* B on Si's site near the interface of SiO2 on Si(001) (model 2), d_int = 2.8 Å (in Si, from interface #1): HISS (remark: one site in one model; shallow levels aren't counted; includes a wider rearrangement of the stack) single stable charge state over the full range of EF in the Si gap -1 e
* F-decorated O vacancy close to the interface of HfSiO₄ on Si(001), 0.4 Å from the upper (001) face of Si, interface 1, into amorphous HfSiO₄: HSE06 (remark: one site in one model; shallow levels aren't counted) single stable charge state over the full range of EF in the Si gap 1 e
* P on Si's site near the interface of HfO2 on Si(001), 3.1 Å into the Si from interface 1, the upper (001) face of Si against HfO2: r2SCAN (remark: one site in one model; shallow levels aren't counted) single stable charge state over the full range of EF in the Si gap 1 e
* an O vacancy near the interface of Al2O3 on Si(001), 1.0 Å into the amorphous Al2O3 from interface 2, the lower (001) face of Si against Al2O3, at a site bonded to 2 Al + 1 Si: HSE06 (remark: one site in one model; shallow levels aren't counted; a nearby site is lower; a lower state of another sort isn't counted) single stable charge state over the full range of EF in the Si gap 0.00 e
* P substituting for Si near the interface between Si₂N₂O and Si(001), d_int = 3.5 Å (in Si, from interface #1): TASK (remark: one site in one model; shallow levels aren't counted; includes a wider rearrangement of the stack) single stable charge state over the full range of EF in the Si gap 1 e